Simulation summary

formula  symmetry  method  volume [Å³ per atom]
Ag₃Cd₂O₆Sb  C2/m  DFT-r2SCAN  15.0